formula  case  method  remark  molecular adsorption energy (negative if bound) [eV]
amorphous SiO2 with 4.1 OH per nm²  WF6 adsorbed on a full inhibitor layer of (dimethylamino)trimethylsilane (bound by SiMe3(NMe2) + H* → SiC3H9* + C2H7N; 2.8 per nm²), 1.45 nm² cell  HSE06-D3(BJ)//r²SCAN+rVV10  not checked against measurements; one patch of a glass that a learned potential made; the slab has a lower form  -0.39